rVV10 run on C12H14N4O6Zn (space group P-1) finished: mean electron effective mass = 1.88 m_e
sX-LDA run on Hf1 Mo2 S8 (space group P-3m1) (remark: doubtful) finished: mean electron effective mass = 0.66 m_e
HSE06+D3 run on C2H7N3S2 (space group P-1) finished: mean electron effective mass = 1.99 m_e
vdW-DF2 run on Hf1 S3 Se1 Zr1 (space group Pm) (remark: doubtful) finished: mean electron effective mass = 0.78 m_e
DFT-PBEsol run on Cs2CoSeSF (space group Cm), +1% uniaxial strain along [11-20] (remark: doubtful: it relaxed to a cell whose proportions differ from the given one's by over 8%) finished: mean electron effective mass = 0.80 m_e
rev-vdW-DF2 run on SnGeSe2 (space group Pmn21), +1% uniaxial strain along [100], other dimensions held (remark: doubtful) finished: mean electron effective mass = 0.24 m_e
WC+SOC run on Ba1 Cd1 Ge1 S4 (space group P21/m) finished: mean electron effective mass = 0.57 m_e
DFT-HSE06 run on Cs2BaPb2Te4 (space group C2/m), +2.4% shear strain between [001] and [010] finished: mean electron effective mass = 0.30 m_e
TASK run on vacancy-ordered double perovskite Rb2SeBr6, at 8 GPa finished: mean electron effective mass = 0.27 m_e
DFT (LDA) run on tristrontium aluminate (Sr3Al2O6) (space group I4/mmm), +1.2% biaxial strain in the (100) plane finished: mean electron effective mass = 0.53 m_e
rev-vdW-DF2 run on C20H8N2S4 (space group P21), at 1.5 GPa (remark: doubtful) finished: mean electron effective mass = 8.03 m_e
r2SCAN+D3(BJ) run on Ge2 Mg1 O4 Zn1 (space group Pmm2) finished: mean electron effective mass = 0.64 m_e
DFT-PBEsol run on Mn1 Na2 O4 Rb1 (space group I-4), on the lattice of RbNa2ReO4 (remark: doubtful) finished: mean electron effective mass = 2.57 m_e
DFT-PBEsol run on Ge3 Si4 Sn1 (space group Pmm2), +1.5% biaxial strain in the (010) plane (remark: doubtful: the gap is so narrow that the bands may be inverted) finished: mean electron effective mass = 0.13 m_e
LAK run on Pb5 S2 Se1 Te2 (space group I4mm), +0.8% biaxial strain in the (110) plane finished: mean electron effective mass = 1.13 m_e
PBEsol+SOC run on KFeF6 (space group R-3) (remark: doubtful) finished: mean electron effective mass = 5.49 m_e